Calculated properties

r²SCAN+SOC run on MgIr2Sn2 (space group P-3m1), (0001) surface, 10.8 Å film (remark: doubtful: it includes the strain energy of another functional's geometry) finished: surface energy = 0.9 J/m2
HSE12+SOC run on InZnMg, slab model of the (11-20) surface, slab thickness of about 9 Å finished: work function = 4.1 eV
AM05 run on BaAu3Ge (space group I4mm) (remark: doubtful: it includes the strain energy of another functional's geometry) finished: energy of formation = -0.5 eV/atom
PET-MAD-S 1.6 (machine-learned potential) run on MgCd2STe2 (space group Cm) finished: shear modulus (Hill average) = 13.83 GPa, Young's modulus (Hill average) = 37.46 GPa, Poisson's ratio (Hill average) = 0.355, longitudinal speed of sound in a polycrystal = 3.579 km/s, transverse speed of sound in a polycrystal = 1.698 km/s, elastic Debye temperature = 181.1 K
MS1 run on tetragonal Ni4S (001) (space group P-421c, #114), 5.0-Å-thick slab (remark: doubtful: it includes the strain energy of another functional's geometry) finished: surface energy = 1.3 J/m2
SCAN+rVV10 run on monoclinic In2Ag3Ca2 (001) (space group C2/m, #12), 19.6-Å-thick slab (remark: doubtful: it includes the strain energy of another functional's geometry) finished: surface energy = 1.0 J/m2
DFT (r2SCAN) run on Ga8Se5S3 (space group P3m1), Si substituting for Ga (site 3 of 8), 12.5% Si finished: computed gap between filled and empty levels = 0.000 eV
DFT-PBEsol run on Li3NbO4 (space group I4/mmm), (100) surface, 4.1 Å film finished: surface energy = 0.5 J/m2
BEEF-vdW run on 2H-Ag (10-11), 8.8-Å-thick slab (remark: doubtful: it includes the strain energy of another functional's geometry) finished: surface energy = 0.8 J/m2; vs experiment: Ag (Fm-3m): mean surface energy 1.14 J/m² (crystal-vapour)
MACE-MPA-0 (machine-learned potential) run on CrPd6Ru2 (space group Immm) finished: energy of formation = 0.1 eV/atom
DFT-PBEsol run on orthorhombic Co2FeCr3Y2C2 (space group Fmmm, #69) (remark: not the ground state) finished: bulk modulus = 173 GPa
rMS-RPBEl run on tetragonal Zn2PdNb (space group P4/mmm, #123) (remark: doubtful: it includes the strain energy of another functional's geometry) finished: energy of formation = -0.3 eV/atom